DFT results

formula & symmetry & functional & ΔHf [eV atom⁻¹] \\
\hline
tetragonal AgNi2Co3 & P4/mmm & r2SCAN & 0.17 \\
PbNb2O6 & C2/m & r²SCAN+rVV10 & -2.62 \\